Simulation summary

According to HSE06 hybrid DFT, a Si dangling bond (backed by three Si, a centre of the Pb family) with added O near the interface of Si(001)/Si4O5N2 interface (0.9 Å into the Si from interface 1) (remark: one site in one model; a lower structure may be missing; the passivant also bonds to other atoms; its rebonding leaves an atom further out short of a bond; this method missed its lab check) has a (+1/0) charge transition level above the Si VBM of 0.20 eV and a (0/-1) charge transition level above the Si VBM of 1.02 eV.

According to HSE06 hybrid DFT, interstitial H near the interface of nitrided SiO2 on Si(110) (0.5 Å into the amorphous SiO2 from interface 1, bonded to 1 N at charge +1, bonded to 1 Si at charge -1) (remark: one site in one model; one charge is only metastable; this method missed its lab check) has a (+1/-1) charge transition level above the Si VBM of 1.31 eV, an E_C − E_t (+1/-1, Si) of -0.18 eV, an E_t − E_v (+1/-1), a-SiO2 of 4.79 eV and a trap depth below the conduction band of amorphous SiO2, +1/-1 transition of 2.68 eV.

At the HSE06 hybrid DFT level, an O vacancy near the interface of HfO2/SiO2 on Si(001) (model 2) (2.0 Å into the amorphous HfO2 from interface 3, the second interface of SiO2 with HfO2, at a site bonded to 3 Hf) (remark: one site in one model; a metastable level; a nearby site is lower; a lower state of another sort isn't counted; this method missed its lab check) shows a (+1/0) charge transition level above the Si VBM of 0.70 eV, an E_C − E_t (+1/0, Si) of 0.43 eV, an E_t − E_v (+1/0), a-HfO2 of 3.59 eV, a trap depth below the conduction band of amorphous HfO2, +1/0 transition of 1.97 eV, an E_t − E_v (+1/0), a-SiO2 of 4.28 eV and a trap depth below the conduction band of amorphous SiO2, +1/0 transition of 3.19 eV.